Computed values

We ran rev-vdW-DF2//r²SCAN+rVV10 on the reaction MoF6 → MoF5* + F* on hydroxylated monoclinic HfO2(-111), with 2.3 terminal OH and 2.3 bridging OH per nm² (1.31 nm² cell) (remark: not checked against measurements; other bonds change too) and found that its energy change of reaction from isolated reactants to adsorbed products is -1.84 eV.